| Crystal | Space group | Theory | Remark | Mean distance from the V site to its 6 nearest neighbours [Å] |
|---|---|---|---|---|
| V4S3O3 | C2, No. 5 | DFT-PBEsol | - | 2.203 |
| MnV2S4 | P-1, No. 2 | DFT-PBEsol | not the ground state | 2.372 |